Computed values

W(110) (clean surface), MoCl5 adsorbed on a full inhibitor layer of (dimethylamino)dimethyl(3,3,3-trifluoropropyl)silane (bound by SiMe2(C2H4CF3)(NMe2) → SiC6H13NF3* + CH3*; 1.3 per nm²), less one molecule per cell,, 1.48 nm² cell, gas at 10 Pa by transition-state theory on r2SCAN+rVV10 (remark: not checked against measurements; with estimated vibrations) -> log₁₀ of the equilibrium fractional surface coverage of the undissociated molecule at 400 °C, reactions excluded 0.0
amorphous HfO2 film surface with an areal OH density of 6.7/nm², diethylzinc adsorbed on a full inhibitor layer of aniline (bound by aniline + OH* → C6H6N* + H2O; 4.2 per nm²), 1.19 nm² cell, gas at 10 Pa by transition-state theory on HSE06-D3(BJ)//r2SCAN+rVV10 (remark: not checked against measurements; one patch of a glass that a learned potential made; with estimated vibrations) -> log₁₀ of the equilibrium fractional surface coverage of the undissociated molecule at 250 °C, reactions excluded -7.8
Ru(0001) (clean surface), reaction [C2H3O2]* + HfCp2Me2 → Me* + [C2H3O2]Hf(C5H5)2Me* (HfCp2Me2 = bis(cyclopentadienyl)dimethylhafnium) at a full inhibitor layer of acetic acid (bound by AcOH → C2H3O2* + ½ H2; 7.6 per nm²), less one molecule per cell,, 1.57 nm² cell, gas at 10 Pa by transition-state theory on r2SCAN+rVV10 (remark: not checked against measurements; a product has no bond to the surface, and might desorb; an unconfirmed saddle; with estimated vibrations) -> log10 of the net turnover frequency in s⁻¹ at 150 °C, neglecting competing reactions -19.3, log10 of the net turnover frequency in s⁻¹ at 250 °C, neglecting competing reactions -16.3, log10 of the net turnover frequency in s⁻¹ at 350 °C, neglecting competing reactions -14.2
bare TiN(100), GaCl3 adsorbed on a full inhibitor layer of aniline (bound by aniline → C6H6N* + ½ H2; 4.5 per nm²), 1.78 nm² cell by transition-state theory on r2SCAN+rVV10 (remark: not checked against measurements; its electronic state is in doubt; with estimated vibrations) -> Ea(molecular desorption, 250 °C) in the Arrhenius rate law 0.90 eV, log10(ν_des / s⁻¹) for desorption of the intact molecule at 250 °C 17.5, base-10 logarithm of the rate constant for desorption of the intact molecule in s⁻¹ at 150 °C 6.7, base-10 logarithm of the rate constant for desorption of the intact molecule in s⁻¹ at 250 °C 8.8, base-10 logarithm of the rate constant for desorption of the intact molecule in s⁻¹ at 350 °C 10.2
amorphous SiO2 with 4.1 OH per nm², reaction OH* + Si(OH)(OtBu)3 → C12H27O4Si* + H2O (Si(OH)(OtBu)3 = tris(tert-butoxy)(hydroxy)silane) at a full inhibitor layer of (dimethylamino)trimethylsilane (bound by SiMe3(NMe2) + H* → SiC3H9* + C2H7N; 2.8 per nm²), 1.45 nm² cell by rev-vdW-DF2//r2SCAN+rVV10 (remark: not checked against measurements; one patch of a glass that a learned potential made; the slab has a lower form) -> ETS relative to the separated reactants 2.33 eV, Ea from the adsorbed state 3.00 eV, transition-state energy difference between the inhibited and uninhibited surfaces (inhibited − uninhibited, each at its best site) 2.28 eV, net reaction energy with reactants and products at infinite separation 2.20 eV